Computed values

SrCa(O2)2 (space group C2/m), gap: HSE06, wavelength: 589, thickness: 500 | an independent-particle absorption spectrum (r2SCAN, shifted to HSE06's gap) | theoretical absorption onset relative to the band gap: 0.15 eV | refractive index at 589 nm: 1.79 | birefringence at 589 nm: 0.185
La8Sn4O3 (space group P4mm) | r2SCAN | mass density: 6.37 g/cm³ | energy above the convex hull of competing phases: 19 meV/atom | energy of cohesion: 5.34 eV atom⁻¹ | density of states at the Fermi level: 0.22 per eV per atom
CoBO3 (space group Ama2) | Boltzmann equation in r2SCAN (remark: without scattering by spins) | ratio of largest to smallest principal lattice thermal conductivity at 300 K from the phonon Boltzmann equation at the r²SCAN level: 2.79 | smallest principal value of the lattice thermal conductivity tensor at 300 K calculated with the r²SCAN functional: 16.8 W m-1 K-1 | r2SCAN BTE lattice thermal conductivity at 300 K, averaged over x, y and z: 28.67 W m-1 K-1
FeCo2 (space group I4/mmm) | r2SCAN | shear modulus μ: 120 GPa | Young's modulus: 300 GPa
Cu2WO4 (space group I41/amd) | r2SCAN+U | bulk elastic modulus: 31 GPa
Cu2GeO3 (space group Cm) | HSE06 | theoretical minimum direct band gap: 1.88 eV | mass density: 6.24 g/cm³ | energy above the convex hull of competing phases: 48 meV/atom
AlB3O6 (space group Pnma) | r2SCAN | static relative permittivity: 5.3
ZrW3O8 (space group Pm-3m) | r2SCAN+U | maximum magnetic moment on an individual atom: 1.13 Bohr magnetons | saturation magnetization: 0.56 T | energy of the lowest non-ferromagnetic order relative to the ferromagnetic state: 11 meV per magnetic atom
Cs2HgCd2Te3S (space group C2), temperature: 300 | Boltzmann equation in PET-MAD, on a structure that the potential relaxed and DFT didn't | MLIP-BTE average phonon linewidth normalized by frequency at 300 K: 18.41 %
Sc2HfH6 (space group P-3m1) | r2SCAN+D4 | shear modulus μ: 73 GPa | Young's modulus: 183 GPa
MgSnAsP (space group Cc) | HSE06, with r2SCAN's spin-orbit correction | theoretical photodiode band gap: 1.60 eV
CdZnO2 (space group P3m1) | r2SCAN | shear modulus μ: 25 GPa | Young's modulus: 70 GPa
ZrZnGa4Al10 (space group P4/mmm) | r2SCAN | shear modulus μ: 41 GPa | Young's modulus: 107 GPa
CuBe4Al (space group F-43m) | r2SCAN | mass density: 3.69 g/cm³ | energy above the convex hull of competing phases: 6 meV/atom | energy of cohesion: 3.87 eV atom⁻¹ | density of states at the Fermi level: 0.12 per eV per atom
Ir3Ga4Al (space group P-4n2), (110) surface | r2SCAN | specific surface energy: 1.85 J m-2
LiSb3O8 (space group P21/c), bands: hse06, direction: fastest, kelvin: 300, field: 300, length: 50 | ensemble Monte Carlo (on r2SCAN's valleys corrected by HSE06) | peak drift velocity v_p of electrons: 2.29 10⁷ cm/s | field E at which electron v_d reaches 90% of v_max: 380 kV/cm | electron drift velocity at 300 kV/cm: 1.85 10⁷ cm/s | average energy per electron in an electric field of 300 kV/cm: 0.121 eV | average electron velocity over the first 50 nm at 300 kV/cm: 1.79 10⁷ cm/s | electron mobility parallel to the electric field (Monte Carlo): 210 cm²/(V s)
AuIn5Te8 (space group P-42m) | r2SCAN+rVV10 | formation energy from the elements: -0.38 eV atom⁻¹
V2Mn5Co2Al3 (space group I-4m2), (107)-oriented surface | r2SCAN | specific surface energy: 2.28 J m-2
CdAs2 (space group P21/c) | r2SCAN+rVV10 | volume: 27.0 A^3/atom
GeSi2O6 (space group P43212) | r2SCAN | shear modulus μ: 35 GPa | Young's modulus: 64 GPa
PrCr2Si2C (space group P4/mmm), no spin | r2SCAN | formation energy from the elements: -0.34 eV atom⁻¹
Ta2VRe2 (space group P4/mmm) | r2SCAN | formation energy from the elements: -0.43 eV atom⁻¹
Ta3Bi (space group P4/nmm) | Meep, on r2SCAN | contrast of the reticle's dense line/space pattern: 91.8 % | reticle-induced offset in best focus between two pitches: 9.6 nm
MgInGaTe2Se2 (space group C2) | r2SCAN | bulk elastic modulus: 31 GPa